Computed values

r2SCAN with a full core hole run on Ga-Zn-O in the amorphous phase (Ga:Zn at. ratio 1:2), O atom (neighbours Zn at 1.97 Å (which has 4 O), Zn at 1.99 Å (4 O), Ga at 2.06 Å (5 O), Zn at 2.11 Å (5 O); 2.62 Å from the defect) at an O vacancy (charge +2; the missing O was bonded to 4 Zn; nearest metals Zn at 2.2 Å, Zn at 2.6 Å, Zn at 3.0 Å, Ga at 3.1 Å and Zn at 3.2 Å) (remark: such values missed their lab check; a learned potential made the glass) finished: ΔE_onset (O K-edge XAS, relative to the same atom without the defect) = -0.34 eV, ΔE_centroid (O K-edge XAS, relative to the same atom without the defect) = -0.25 eV
LDA run on B1-phase GaN with Be occupying 16.7% and Zr occupying 16.7% of cation sites, 0 GPa, Ga₃₂Be₈Zr₈N₄₈ quasirandom supercell, single configuration (remark: the same calculation in r2SCAN+rVV10 missed its lab check) finished: relative energy with respect to the wurtzite phase = 526.3 meV per formula unit
r2SCAN+rVV10 run on pristine bixbyite-type In₂O₃(111), surface O atom (bonded to 3 In, and to Ta of the adsorbate; 0.5 Å below the adsorbate-free surface's top heavy atom) beside reacted TaCl5 (split into Cl4Ta (on In and O) and Cl (on In)), surface coverage 0.56 nm⁻² (remark: other products may be lower) finished: smallest bonded O–In distance = 2.13 angstrom, maximum O–In bond length = 2.28 angstrom, r(O_surf–Ta_ads) = 2.05 angstrom
DD-PBE0 on HSE06 geometries run on IGZO (InGaZnO₄) [P2/m], W incorporated on the Ga sublattice (W_Ga), Ga and Zn ordered in rows, charge +2, spin 1/2, about Cs symmetry, nucleus: O with 1 W at 1.86 Å and 2 Zn at 2.06 Å, 1.86 Å from the atom with the most spin (remark: sensitive to the k-mesh) finished: ¹⁷O A_iso = -2.84 MHz, ¹⁷O dipolar hyperfine coupling T (A∥ = a_iso + 2T) = -12.4 MHz, nuclear quadrupole coupling constant of ¹⁷O = 4.69 MHz, atomic spin population (Voronoi partitioning) = 0.073 electrons
r2SCAN ΔSCF on r2SCAN+rVV10 geometries run on pristine cobalt (0001) substrate, Mo atom (bonded to 8 C, and to 4 Co of the surface) of intact adsorbed Mo(C6H6)2, surface coverage 1.19 nm⁻² (remark: its lab check passed, but had no case like this; partly dissociated, with a bond stretched by over 18%; its calibration, in a metal, may not carry over; about the mean of a spin-split line; less sure for a transition metal in a compound) finished: Mo 3d5/2 binding energy (referenced to the Fermi level, calibrated to one measured line) = 227.78 eV
r2SCAN+rVV10 run on (111) facet of CaF₂, reaction Ca(Me2amd)* + F* → Ca vacancy + CaF(Me2amd)(g) (Me2amd = N,N'-dimethylacetamidinate) at a top Ca atom (originally bonded to 7 F), periodic surface cell, 1.52 nm² in area (remark: not checked against measurements) finished: ΔE_des of the etch product = 5.49 eV
r2SCAN on r2SCAN+rVV10 geometries run on hydroxylated wurtzite ZnO(0001) with a bridging OH density of 5.6 × 10¹⁴ cm⁻², adsorbed product of the step OH* + NH3 → NH2* + H2O, surface coverage 0.92 nm⁻² (remark: the slab has an unscreened polarization field; the product may have lower forms) finished: adsorption-induced vacuum level shift ΔE_vac (relative to the surface without adsorbate) = 0.18 eV
HSE06//r2SCAN+rVV10 run on bare 2×2-reconstructed Si(111) containing adatoms and rest atoms, following fluorine adsorption to 11.7 × 10¹⁴ cm⁻², removal of one surface atom as SiF3(g), periodic surface cell, 1.53 nm² in area (remark: not checked against measurements; a rebuilt layer, which a real surface needn't reach; an upper bound) finished: energy cost of removal at the easiest site found, with any ligands abstracted from the surface = 2.88 eV
HSE06 run on magnesia (MgO), Ga–Li defect pair (Ga_Mg–Li_Mg), most favourable atomic arrangement for each defect charge (remark: the pair may not be bound; not checked against measurements) finished: lowest principal value of the elastic dipole tensor for q = -2, EF = E_VBM (positive = expansive) = 16.3 eV, median eigenvalue of Pij for q = -2 and EF = Ev (positive = lattice expansion) = 17.2 eV, highest elastic dipole principal value for the defect with charge -2, Fermi level at the top of the valence band (expansion positive) = 17.9 eV
r2SCAN with semicore states run on amorphous In-Zn oxide (In:Zn = 1:5), Zn atom (bonded to 5 O at 2.05 to 2.19 Å), defect-free, quenched sample 4 (remark: such values missed their lab check; a learned potential made the glass) finished: zinc-67 quadrupolar coupling C_Q = 9.7 MHz
r2SCAN+rVV10 run on single Co adatom on Cl-covered Cu(111) (θ_Cl = 0.25 ML) (remark: this method missed its lab check on metal adatoms; the added element's arrangement is assumed) finished: adatom adsorption energy E_ads (gas-phase atom as zero, negative if bound) = -4.028 eV
r2SCAN ΔSCF on r2SCAN+rVV10 geometries run on silanol-terminated SiO₂ (α-cristobalite, (101) face) with 4.9 single ≡Si–OH sites per nm², Cl atom (in Cl3HOV; bonded to V; accepting 2 H bonds from O) of the adsorbed product of the step O-H* + VOCl3 → O-VCl3(OH)*, surface coverage 0.61 nm⁻² (remark: not checked against measurements; the product may have lower forms) finished: EB(Cl 2p3/2) − EB(Cl 2p3/2, Cl bonded to V in VOCl₃ gas) = -2.39 eV, Cl 2p3/2 BE shift, initial-state part (reference: Cl bonded to V in gas-phase VOCl₃) = -1.63 eV, final-state component ΔE_final of the Cl 2p3/2 shift from Cl bonded to V in VOCl₃ gas = -0.76 eV
harmonic transition-state theory on RPBE//rev-vdW-DF2 run on reaction IrH(PF₃)₄* → IrH(PF₃)₃* + PF₃* on Si-terminated IrSi(011) (axes b < a < c) finished: 300 °C reverse rate constant per site at unit coverages, log10(k/s⁻¹) = -7.1, log10 of the reactive sticking coefficient at 300 °C = -16.4
r2SCAN+rVV10 run on Al,Nb co-doped antipolar orthorhombic Pbca HfO₂ with 6.25% Al and 6.25% Nb on the cation sites, epitaxial constraint: polar phase (001), biaxial strain +2%, orientation of lowest energy for this phase, 1 SQS, Hf₂₈Al₂Nb₂O₆₄ finished: effective coordination number (ECN) of O = 3.3, average length of bonds to O = 2.123 angstrom
DD-PBE0 on HSE06 geometries run on α-Al2O3 [R-3c], Ga on Al's site next to interstitial O, charge +1, spin 1/2, about C1 symmetry, nucleus: O with 1 O at 1.32 Å and 2 Al at 1.88 to 2.03 Å, 1.32 Å from the atom with the most spin finished: ¹⁷O A_iso = -30.2 MHz, ¹⁷O dipolar hyperfine coupling T (A∥ = a_iso + 2T) = -53.4 MHz, nuclear quadrupole coupling constant of ¹⁷O = -14.8 MHz, atomic spin population (Voronoi partitioning) = 0.270 electrons
LAK on r2SCAN+rVV10 geometries run on 2H-MoTe2 (P63/mmc) with V on 3.12% of the Mo sites (4.1×10²⁰ cm⁻³), bulk layered crystal, periodic array of neutral dopants, at the undoped r2SCAN+rVV10 lattice, no spin-orbit coupling (remark: not checked against measurements) finished: V contribution to the conduction band minimum = 2.1 %, difference in conduction band edge energy between spin channels (minority minus majority) = 0.006 eV